DFT results

With r2SCAN, we obtain for a (001)-oriented surface of Rh$_{2}$MnSb [I4/mmm, no. 139] (half a layer of MnSb termination above 2 Rh) an electron work function of 4.1 eV.
With r2SCAN, we obtain for the (100) surface of Nd3S4 [I-43d] (ending in Nd over 2 S) an electron work function of 2.4 eV.
With r2SCAN, we obtain for a (311)-oriented surface of Ti$_{7}$SiN$_{8}$ [Fm-3m, no. 225] (2 N (out of 3 N) termination above 4 Ti) an electron work function of 3.7 eV.
Calculations on the (10-11) surface of HfZrCN [R3m] (ending in half a plane of Zr over C) with r2SCAN yield an electron work function of 2.2 eV.
Calculations on a (100)-oriented surface of FeCo [Fd-3m, no. 227] (FeCo termination above FeCo) with r2SCAN yield an electron work function of 3.8 eV.
With r2SCAN, we obtain for a (111)-oriented surface of Eu$_{2}$Rh$_{5}$B$_{4}$ [Fmmm, no. 69] (Eu termination above B) an electron work function of 2.8 eV.
With r2SCAN, we obtain for the (001) surface of Ag3Sn [I4/mmm] (ending in half a plane of AgSn over 2 Ag) an electron work function of 4.3 eV.
Calculations on a (110)-oriented surface of Y-124 (Ba$_{2}$YCu$_{4}$O$_{8}$) (CuO termination above O) with r2SCAN yield an electron work function of 4.6 eV.
Calculations on a (10-10)-oriented surface of HfPdGa [P-62c, no. 190] (half a layer of Ga termination above Hf) with r2SCAN yield an electron work function of 4.3 eV.
Calculations on a (100)-oriented surface of Ni$_{2}$FeO$_{4}$ [Fd-3m, no. 227] (Ni$_{2}$O$_{4}$ termination above Fe) with r2SCAN yield an electron work function of 5.8 eV.
Calculations on a (10-11)-oriented surface of GdAl$_{3}$ [R-3m, no. 166] (Gd termination above Al) with r2SCAN yield an electron work function of 3.6 eV.
Calculations on a (201)-oriented surface of Ca$_{2}$Au$_{2}$Pb [P4/mbm, no. 127] (Au termination above Ca) with r2SCAN yield an electron work function of 3.1 eV.
With r2SCAN, we obtain for a (100)-oriented surface of NbFeSb half-Heusler (half a layer of Fe termination above NbSb) an electron work function of 3.6 eV.
With r2SCAN, we obtain for a (100)-oriented surface of CeRh$_{2}$P$_{2}$ [P4/nmm, no. 129] (CeRh$_{2}$P$_{2}$ termination above CeRh$_{2}$P$_{2}$) an electron work function of 3.9 eV.
With r2SCAN+rVV10, we obtain for a (001)-oriented surface of AgCuHgGeTe$_{4}$ [I-4, no. 82] (half a layer of Te termination above AgCu) an electron work function of 5.1 eV.
Calculations on the (001) surface of TaRhP [Pnma] (ending in Rh over P) with r2SCAN yield an electron work function of 4.5 eV.
With r2SCAN, we obtain for a (001)-oriented surface of Cr$_{4}$Al$_{11}$ [P-1, no. 2] (Cr termination above Al) an electron work function of 4.3 eV.
With r2SCAN, we obtain for the (0001) surface of LaMg2 [P63/mmc] (ending in 3 Mg over La) an electron work function of 3.8 eV.
Calculations on a (10-12)-oriented surface of InTaS$_{2}$ [P-6m2, no. 187] (half a layer of S termination above In) with r2SCAN yield an electron work function of 4.8 eV.
With r2SCAN, we obtain for a (010)-oriented surface of Sc$_{5}$Se$_{7}$ [C2/m, no. 12] (Sc$_{5}$Se$_{7}$ termination above Sc$_{5}$Se$_{7}$) an electron work function of 4.0 eV.
Calculations on the (001) surface of EuCuOSe [P4/nmm] (ending in Se over 2 Cu) with r2SCAN yield an electron work function of 5.9 eV.
With r2SCAN, we obtain for the (001) surface of Sr2NiScPO3 [P4/nmm] (ending in O over Sr) an electron work function of 2.3 eV.
Calculations on a (100)-oriented surface of Sr$_{2}$Ir$_{4}$AlSi$_{3}$ [P-4m2, no. 115] (SrIr$_{2}$Si$_{2}$ termination above SrIr$_{2}$AlSi) with r2SCAN yield an electron work function of 3.7 eV.
With r2SCAN, we obtain for a (10-10)-oriented surface of TmMnGe [P-62m, no. 189] (Mn termination above TmMnGe) an electron work function of 3.6 eV.